First-principles data

Formula, System, Functional, Remark, Result
bare rutile TiO2(110), "ordered monolayer of the carboxylic acid C8H8O2 (R-COOH → RCOO* + H*, R = benzyl, H* on a surface anion), 5.23 molecules/nm², 2 per cell", BEEF-vdW on rev-vdW-DF2 geometries, "this kind of calculation missed its lab check; sensitive to the slab's thickness; such changes were mostly too negative; not every molecule is bonded to the surface; protons moved, so the layer isn't quite the equation's product", WF shift vs. uncoated substrate (flat-band vacuum-level step) -1.78 eV
clean wurtzite ZnO(10-10), "ordered monolayer of the alcohol C18H38O (R-OH → RO* + H*, R = octadecyl, H* on a surface anion), 2.98 molecules/nm², 1 per cell", optB88-vdW on rev-vdW-DF2 geometries, this kind of calculation missed its lab check; such changes were mostly too negative, WF shift vs. uncoated substrate (flat-band vacuum-level step) -0.77 eV
(111) face of bare silver, "ordered monolayer of the phosphonic acid C6H7O3P (R-PO(OH)2 → RPO3* + H2, R = phenyl), 3.47 molecules/nm², 1 per cell", rev-vdW-DF2, this kind of calculation missed its lab check; such changes were mostly too negative, ΔΦ -0.03 eV
clean h-La2O3(0001) surface, "ordered monolayer of the amine C10H6F17N (R-NH2 → RNH2*, R = 1H,1H,2H,2H-perfluorodecyl), 2.49 molecules/nm², 1 per cell", optB88-vdW on rev-vdW-DF2 geometries, this kind of calculation missed its lab check; such changes were mostly too negative, WF shift vs. uncoated substrate (flat-band vacuum-level step) -0.59 eV
bare (110)-oriented NiAl surface, "ordered monolayer of the carboxylic acid C13H10O2 (R-COOH → RCOO* + ½ H2, R = biphenyl-4-yl), 4.33 molecules/nm², 2 per cell", BEEF-vdW on rev-vdW-DF2 geometries, this kind of calculation missed its lab check; such changes were mostly too negative, ΔΦ -1.98 eV
(111) face of bare iridium, "ordered monolayer of the thiol C6H5F9S (R-SH → RS* + ½ H2, R = 1H,1H,2H,2H-perfluorohexyl), 2.24 molecules/nm², 1 per cell", BEEF-vdW on rev-vdW-DF2 geometries, this kind of calculation missed its lab check; such changes were mostly too negative, ΔΦ -0.36 eV
bare (110)-oriented RuO2 surface, "ordered monolayer of the carboxylic acid C13H26O2 (R-COOH → RCOO* + H*, R = dodecyl, H* on a surface anion), 3.4 molecules/nm², 2 per cell", BEEF-vdW on rev-vdW-DF2 geometries, "this kind of calculation missed its lab check; r2SCAN+rVV10's magnetism here may be an artefact; such changes were mostly too negative; without spin, though the layer may be magnetic", ΔΦ -0.74 eV
bare (110)-oriented RuAl surface, "ordered monolayer of the alkyne C20H38 (R-C≡CH → RCC* + ½ H2, R = octadecyl), 3.99 molecules/nm², 1 per cell", optB88-vdW on rev-vdW-DF2 geometries, this kind of calculation missed its lab check; r2SCAN+rVV10's magnetism here may be an artefact; such changes were mostly too negative; noisy by about 0.05 eV, ΔΦ -0.69 eV